Simulation summary

r2SCAN+SOC gives FeTi2Ga2 (space group P4/mbm) a magnetic moment of 0.24 μB/atom.

DFT (PBEsol) predicts that Cu6Fe2SnS8 (space group P-4m2) (+3% biaxial strain in the (001) plane, other dimensions held) (remark: not the ground state) has a magnetic moment of 0.32 μB/atom.

DFT (PBEsol) gives hexagonal AmCl3 (space group P63/m, hexagonal) a magnetic moment of 1.50 μB/atom.

r2SCAN meta-GGA predicts that monoclinic Ni4PdCo (space group Pm, monoclinic) has a magnetic moment of 0.88 μB/atom.